Simulation summary

α-cristobalite SiO2(101) surface with 4.9 single silanol groups per nm², ordered monolayer of the silanetriol C12H28O3Si (O-H* + R-Si(OH)3 → O-Si(OH)2R* + H2O, R = dodecyl), coverage 2.45 molecules nm⁻², 1 per surface cell / rev-vdW-DF2 (remark: this kind of calculation missed its lab check; such changes were mostly too negative; the silanes aren't cross-linked) / Φ_coated − Φ_uncoated (step in E_vac at zero band bending): 0.22 eV
O2* dissociation to 2 O* on CH2CHCH2/Rh(111) at a coverage of 2.0 CH2CHCH2/nm², simulation cell of 1.01 nm² in the surface plane / RPBE//rev-vdW-DF2 (remark: not checked against measurements) / reaction energy with each species adsorbed separately: -2.58 eV
Ti2AlC in P6_3/mmc, boron trapped by the carbon vacancy, B coordinated by 6 Ti / r2SCAN meta-GGA / minimum B-Ti distance: 2.15 Å / off-center displacement of B from the vacancy at the nearest ideal C site: 0.00 Å
an N dangling bond (backed by two Ga and one Al) near the interface of Si3N4 on the polar faces of Al0.25Ga0.75N, 0.9 Å into the Al0.25Ga0.75N from interface 2, the N face, (000-1), of Al0.25Ga0.75N against Si3N4, total charge 0, reaction: N• + H2 → N-H + H / LC-ωPBE (remark: one path at one site in one model; the released atom ends up bonded, not free; an end point may not be fully relaxed; more than one step, with one saddle converged; not checked against measurements) / transition-state energy, E_TS, with the bare neutral dangling bond and H2 in the gas phase as the energy zero: 0.50 eV
single Cu adatom on the Co(0001) surface whose outermost layer is one-quarter Bi / r2SCAN+rVV10 (remark: not checked against measurements; the adatom is metastable, as it's lower once it enters or rearranges the surface; the added element's arrangement is assumed) / activation energy for adatom hopping along the easiest direction: 0.424 eV / adatom–substrate atom exchange barrier: 0.680 eV
IrTe2 in C2, structure optimized with r2SCAN, axes chosen so that c > a > b / r2SCAN + spin-orbit coupling + Boltzmann transport with a constant mean free path (remark: the same calculation in r2SCAN missed its lab check; without dispersion, so weakly bound layers or chains may lie too far apart; the mean Hall coefficient's sign depends on the scattering that is assumed; so anisotropic that a polycrystal's value can lie far from the mean) / low-field ordinary Hall constant at 295 K, averaged over field directions (positive if hole-like): 4.96 ×10⁻¹⁰ m³/C
RhPb in P6/mmm, r²SCAN geometry / r2SCAN meta-GGA / mean Fermi velocity v_F: 8.40 ×10⁵ m/s
wurtzite GaN with Be on 4.17% of the cation sites and Ti on 4.17% of the cation sites, stress-free, one quasi-random Ga44Be2Ti2N48 cell / r2SCAN meta-GGA (remark: not checked against measurements) / stiffened longitudinal acoustic velocity along c: 8.11 km/s
Ti(CH3)2Cp adsorbed on Si-terminated C49-TiSi2(021) (axes a < c < b) / rev-vdW-DF2 / Bader charge on the adsorbate (net): -0.08 e / ΔWF on adsorption, 1.36 nm² per adsorbate: -0.70 eV / highest harmonic wavenumber of the adsorbate: 3155 cm⁻¹
two-atom system of uncharged Y and Cs in free space, head-on impact, CM-frame energies, lowest electronic state obtained / scalar-relativistic LDA (remark: not checked against measurements) / closest-approach distance at 1000 eV: 0.705 Å / closest-approach distance at 3000 eV: 0.501 Å
gaseous Ni(CO)3(PF3), name: tricarbonyl(trifluorophosphine)nickel / binary-encounter-Bethe (BEB) theory on Hartree-Fock orbitals with an ωB97M-V threshold (remark: not checked against measurements; its ionization threshold is unsure; Hartree-Fock's electronic state may differ from DFT's) / total electron-impact ionization cross section at 70 eV: 14.1 Å² / total electron-impact ionization cross section at 100 eV: 15.2 Å² / total electron-impact ionization cross section at 200 eV: 14.1 Å² / total electron-impact ionization cross section at 500 eV: 9.54 Å² / total electron-impact ionization cross section at 1000 eV: 6.14 Å²
(101)-oriented Ni2Si surface in Pnma, outer planes as cut: Si/Ni/Ni/Ni at depths of 0.0/0.3/0.6/0.7 Å, axes: 5.0 × 3.7 × 7.0 Å / RPBE//rev-vdW-DF2 (remark: not checked against measurements) / workfunction: 4.77 eV [observed: Ni2Si (Pnma): work function = 4.79 eV (polycrystal)]